Simulation summary

hybrid DFT (HSE06) predicts that CaPdF6 (R-3, rhombohedral) has a magnetic moment of 0.00 μ_B/atom.
rev-vdW-DF2 predicts that N2S3O5 (Cm) has a magnetic moment of 0.00 μ_B/atom.
r2SCAN+rVV10 predicts that AcAuSn (F-43m, cubic) has a magnetic moment of 0.00 μ_B/atom.
r2SCANh gives LiInS2 (Cm, monoclinic) a magnetic moment of 0.00 μ_B/atom.